First-principles data

Compound & Theory & RA product [fΩ m²] \\
\hline
Cu Σ11(113) grain boundary with C at interstitial site 1 and C substituted at the loose site in a 2-fold supercell & LDA (SIESTA, on a learned potential's structure, single-ζ) & 0.8413 \\